Simulation summary

C2H6CdO6 (P2_1/c, no. 14) / r²SCAN+rVV10 shifted to the HSE06 gap / refractive index at 589 nm at 42° to the c axis: 1.53 / index of refraction for b-polarized light (589 nm): 1.53 / principal refractive index at 589 nm (35° from a): 1.61